Calculated properties

Compound & Method & Remark & Result \\
\hline
Nb(100)/Ca$_2$SnO$_4$(101) & r2SCAN+rVV10 & this method failed a lab check: work of separation & work of separation 2.13 J/m² \\
Fm-3m Ir(100) on Fm-3m Cu(110), fit 3 & r2SCAN+rVV10 & - & work of separation 4.27 J/m²; shortest distance across 2.41 Å; contact potential 1.19 eV \\
TiGa$_3$(001)/WC(10-11) & r2SCAN+rVV10 & - & work of separation 4.42 J/m²; shortest distance across 2.19 Å; contact potential 0.181 eV \\
Pt(110)/ZrTe$_3$(10-1), lattice match 4 & r2SCAN+rVV10 & - & work of separation 2.38 J/m²; shortest distance across 2.51 Å; contact potential 0.826 eV \\
BaZrO$_3$(100)/PbF$_4$(001) & r2SCAN+rVV10 & - & work of separation 1.01 J/m²; shortest distance across 2.11 Å; interface dipole -2.94 eV \\
ScGe$_2$(021)/Ag(111) & r2SCAN+rVV10 & - & work of separation 1.87 J/m²; shortest distance across 2.49 Å; contact potential 0.0694 eV \\
Pm-3m Na3OCl(100) on Fm-3m PbSe(100) & r2SCAN+rVV10 & - & work of separation 1.32 J/m²; shortest distance across 2.38 Å; interface dipole -1.68 eV \\
LiOH(001)/orthorhombic perovskite BaTiO$_3$(100) & r2SCAN+rVV10 & - & work of separation 0.689 J/m²; shortest distance across 1.64 Å; interface dipole -1.94 eV \\
Ag(100)/Gd$_2$BiO$_2$(001) & r2SCAN+rVV10 & - & work of separation 2.25 J/m²; shortest distance across 2.90 Å; contact potential 0.273 eV \\
ZnGa$_2$O$_4$(110)/MgAl$_2$O$_4$(110) & r2SCAN+rVV10 & - & work of separation 4.48 J/m²; shortest distance across 1.91 Å; interface dipole 0.865 eV \\
TiN(100)/RbSmO$_2$(0001) & r2SCAN+rVV10 & this method failed a lab check: work of separation & work of separation 0.250 J/m² \\
hexagonal La(0001)/hexagonal MoS$_2$(0001) & r2SCAN+rVV10 & this method failed a lab check: work of separation & work of separation 1.44 J/m² \\
I4/mmm Ba2HfS4(001) on Fd-3m Si(100) & r2SCAN+rVV10 & - & work of separation 0.704 J/m²; shortest distance across 2.19 Å; interface dipole -2.55 eV \\
ScAs(100)/hexagonal MoS$_2$(0001) & r2SCAN+rVV10 & this method failed a lab check: work of separation & work of separation 0.385 J/m² \\
Ta$_3$N$_5$(001)/SnO$_2$(100) & r2SCAN+rVV10 & - & work of separation 1.03 J/m²; shortest distance across 2.08 Å; interface dipole -0.931 eV \\
BaO$_2$(110)/CuBS$_2$(110) & r2SCAN+rVV10 & - & work of separation 0.387 J/m²; shortest distance across 1.97 Å; interface dipole -1.38 eV \\